Calculated properties

α-cristobalite SiO2(101) with 4.9 Q³ silanols/nm², O atom (in C9H17N2O3Zr; bonded to 2 O) of the adsorbed product of the step O-Zr(C5H5)(NMe2)2* + O3 → O-Zr(NMe2)2(C5H5O3)* (earlier: ZrCp(NMe2)3 binds at O-H and loses NMe2 as HNMe2), coverage 0.61 × 10¹⁴ cm⁻²
functional: r²SCAN+rVV10
remark: the product may have lower forms
d_min(O–O): 1.43 Å
largest bond length d(O–O): 1.47 Å
Δz above the uppermost heavy atom of the adsorbate-free surface: 1.3 Å